Computed values

- Zn cluster with 6 atoms on Cu(100), most stable 3D or vertical isomer: r2SCAN+rVV10 shortest Zn-Zn distance within the cluster 2.50 Å, shortest distance to a surface Cu atom 2.41 Å, net Bader charge on the cluster 0.57 e, net Hirshfeld spin moment on the cluster 0.0 μB, adhesion energy against the free cluster frozen in this shape (positive if bound) 9.00 eV